Nb (space group Fd-3m) by r2SCAN → cell parameter a 7.662 Å, density ρ 8.233 g/cm3, average nearest-neighbor distance ⟨dNN⟩ 2.865 Å [experimental value: Nb (Im-3m): density = 8.5 g/cm³ (298 K)]
HfTi3N4 (space group Pm-3m) by r2SCAN → cell parameter a 4.325 Å, density ρ 7.761 g/cm3, average nearest-neighbor distance ⟨dNN⟩ 2.163 Å
Al4NP3 (space group Amm2), -0.75% biaxial strain in the (001) plane by PBEsol → cell parameter a 3.632 Å, cell parameter along the b axis 7.329 Å, lattice parameter c 10.44 Å, density ρ 2.568 g/cm3, average nearest-neighbor distance ⟨dNN⟩ 2.139 Å, minimum first-shell coordination distance d_min of N 1.968 Å
Sn3S4Se2 (space group C2/m), -3% [010] uniaxial strain by r2SCAN+D3(BJ) → cell parameter a 13.99 Å, cell parameter along the b axis 3.605 Å, lattice parameter c 8.860 Å, density ρ 4.957 g/cm3, average nearest-neighbor distance ⟨dNN⟩ 2.587 Å, minimum first-shell coordination distance d_min of Se 2.656 Å
La4CuIn3 (space group Pmm2), -1% [010] uniaxial strain by r2SCAN → cell parameter a 4.610 Å, cell parameter along the b axis 4.748 Å, lattice parameter c 11.32 Å, density ρ 6.456 g/cm3, average nearest-neighbor distance ⟨dNN⟩ 2.998 Å, minimum first-shell coordination distance d_min of La 3.045 Å
Mg2Hg2SSe3 (space group P3m1) by HSE06 → cell parameter a 4.258 Å, lattice parameter c 13.76 Å, density ρ 5.524 g/cm3, average nearest-neighbor distance ⟨dNN⟩ 2.561 Å
TiNb3 (space group P4/mmm) by r2SCAN → cell parameter a 4.646 Å, lattice parameter c 3.280 Å, density ρ 7.657 g/cm3, average nearest-neighbor distance ⟨dNN⟩ 2.844 Å
Ga3PAs2 (space group P63mc) by r2SCAN → cell parameter a 3.942 Å, lattice parameter c 19.52 Å, density ρ 4.931 g/cm3, average nearest-neighbor distance ⟨dNN⟩ 2.406 Å
AgInAt4 (space group I-4), ε_biax = -1.6% in the (001) plane by r2SCAN → cell parameter a 6.567 Å, lattice parameter c 12.67 Å, density ρ 6.458 g/cm3, average nearest-neighbor distance ⟨dNN⟩ 2.862 Å, minimum first-shell coordination distance d_min of In 2.850 Å, distance from indium to the furthest atom in its first coordination sphere 2.850 Å
InAuNiSn (space group P3m1) by r2SCAN → cell parameter a 4.152 Å, lattice parameter c 5.237 Å, density ρ 10.39 g/cm3, average nearest-neighbor distance ⟨dNN⟩ 2.625 Å, minimum first-shell coordination distance d_min of In 2.659 Å, distance from indium to the furthest atom in its first coordination sphere 2.815 Å
MgCdSSe (space group Pmm2), ε_biax = +1.6% in the (010) plane by r2SCAN → cell parameter a 4.240 Å, cell parameter along the b axis 4.132 Å, lattice parameter c 5.961 Å, density ρ 3.939 g/cm3, average nearest-neighbor distance ⟨dNN⟩ 2.529 Å, minimum first-shell coordination distance d_min of Mg 2.488 Å
AgBr3 (space group R-3m) by r2SCAN → cell parameter a 4.237 Å, lattice parameter c 24.23 Å, density ρ 4.596 g/cm3, average nearest-neighbor distance ⟨dNN⟩ 2.641 Å